First-principles data

crystal, symmetry, case, functional, remark, result
Ga2BaGe2, P-3m1, "(10-11) surface, 10.0 Å thin film", MACE-MPA-0 (machine-learned potential), -, surface energy 0.4 J/m^2
WCr8, I4/mmm, "(110) surface, 18.2 Å film", DFT-PBEsol, -, density of states within about 0.2 eV of the Fermi energy 0.855 states/eV per atom
Sn3Rh4Sr2Sb, P-4m2, -, DFT-PBEsol, -, density of states within about 0.4 eV of the Fermi energy 0.560 states/eV per atom
Cu2Fe4Zr3Hf, P1, -, DFT-HSE06, doubtful: it includes the strain energy of another functional's geometry, enthalpy of mixing ΔH_mix from the C2/c end members Zr2Fe2Cu and Hf2Fe2Cu 0.210 meV per atom
TlGeSbBr6, P312, "neutral interstitial H atom (H_i), supercell of 27 atoms", DFT-r2SCAN, -, cell spin magnetic moment 1 Bohr magnetons; largest on-site spin moment 0.874 Bohr magnetons
ordered InSe0.625S0.375, Cm, -, MACE-MPA-0+D3(BJ) (machine-learned potential), -, bulk modulus B 32 GPa
Pd3Na2O4, Immm, "Ga-for-Pd substitution (GaPd) (site 2 of 2), 1 of 12 replaced", DFT-HSE06, -, calculated widest gap in the density of states around E_F 1.332 eV; calculated energy of the lowest unoccupied state relative to the highest occupied state 0.000 eV
PtY3Mg3Si2, P-62m, -, DFT-r2SCAN, -, heat of formation -0.8 eV per atom